Calculated properties

Crystal & Space group & Theory & Pressure coefficient of the highest-frequency mode [cm-1/GPa] & Grueneisen coefficient of the highest-lying vibrational mode & Lowest Grüneisen parameter among modes from 50 cm-1 upward & Volumetric elastic modulus [GPa] \\
\hline
Mg$_{7}$RuY$_{3}$ & P6$_{3}$/mmc & DFT (r2SCAN) & 10.2 & 1.37 & 0.3 & 44 \\
hexagonal RuScSi & - & DFT (r2SCAN) & 3.9 & 1.46 & 1.07 & 168 \\